orthorhombic Pd2Ni3Co3 in Pmmm by PBEsol -> V/N 11.6 Å3/atom
monoclinic GaNa4Cl5 in C2/m by GW (G₀W₀@r2SCAN) -> calculated bandgap 5.89 eV
orthorhombic NiPd2Fe8Mn in Pmm2 by PBEsol (remark: doubtful) -> DOS within ~0.4 eV of EF 1.121 states/eV per atom, near-EF spin polarization -21.52 %, highest spin magnetic moment among all atomic sites 2.655 Bohr magnetons
Sc2S3 in Fddd, +0.8% uniaxial strain along [001] by PBEsol -> V/N 20.6 Å3/atom